DFT results

At the Stillinger-Weber (force field) level, monoclinic Cd3Zn2Se3Te2 (Cm, monoclinic) (uniaxial strain ∥ [100]: -0.75%) shows a volume of 28 Å³ per atom.